DFT results

Formula	Symmetry	System	Functional	Remark	Result
monoclinic CuRuTeO6	C2/c	at a temperature of 300 K	DFT-r2SCAN	-	median speed of heat-carrying phonons along the highest-κ direction 2.5 km s⁻¹; median τ of heat-carrying phonons along the κ_max direction 8.5 ps
RhAsS	Pca21	electrons	HSE06 with spin–orbit coupling	-	Seebeck coefficient at 900 K and a carrier concentration of 1e+18 cm⁻³ -776 μV K⁻¹; Seebeck coefficient at 900 K and a carrier concentration of 1e+19 cm⁻³ -578 μV K⁻¹; Seebeck coefficient at 900 K and a carrier concentration of 1e+20 cm⁻³ -383 μV K⁻¹; Seebeck coefficient at 900 K and a carrier concentration of 1e+21 cm⁻³ -207 μV K⁻¹
Sr5Ga2N4	Cmce	at 300 K	DFT-r2SCAN	-	grain-interior phonon thermal conductivity parallel to a at 100 nm grain size 2.1 W/m·K; lattice thermal conductivity along the b axis within a single 100 nm grain 2.1 W/m·K; lattice thermal conductivity κL of an individual 100 nm crystallite along the c axis 1.2 W/m·K
AgAs2	P21/c	-	r²SCAN with spin–orbit coupling	The undoped crystal's own electrons and holes change the coefficient by 10 μV/K or more up to 10¹⁸ per cm³ at 600 K and up to 10¹⁹ at 900 K, and the second set's often at heavier doping and lower temperature too. Those values, of which some even have their sign reversed, hang on the gap, and on giving electrons and holes the same relaxation time. r2SCAN usually makes a gap too narrow. HSE06 gives these bands a gap of 0.95 eV	Seebeck coefficient S of the undoped material in its most conductive direction at 300 K -79 μV K⁻¹; Seebeck coefficient S of the undoped material in its most conductive direction at 600 K -153 μV K⁻¹; Seebeck coefficient S of the undoped material in its most conductive direction at 900 K -155 μV K⁻¹; Seebeck coefficient S of the undoped material at 300 K along the axis of second-highest conductivity -268 μV K⁻¹; Seebeck coefficient S of the undoped material at 600 K along the axis of second-highest conductivity -52 μV K⁻¹; Seebeck coefficient S of the undoped material at 900 K along the axis of second-highest conductivity -5 μV K⁻¹